Simulation summary

Crystal, System, Functional, Remark, Energy of the parent bulk crystal relative to the bulk monoclinic (P21/c) phase [meV per cation]
Pca2_1 ZrO2 (101) slab in vacuum (8 cation layers), "polar axis c, with 2 × (O replaced by 2 F) on each face per 37 Å² cell", one-shot HSE06 on r2SCAN+rVV10 orbitals and geometries, not checked against measurements, 62.4
a free-standing (100) film of 6 cation layers cut from cubic (Fm-3m) HfO2, "bare, held to its symmetry", LDA on r2SCAN+rVV10 geometries, not checked against measurements, 166.0
a free-standing (100) film of 6 cation layers cut from polar orthorhombic (Pca21) Hf0.5Zr0.5O2, "polar axis c, Hf and Zr in alternate planes, in-plane lattice relaxed, with areas as cut, bare, faces named by its polarization as cut", one-shot HSE06 on r2SCAN+rVV10 orbitals and geometries, not checked against measurements, 66.1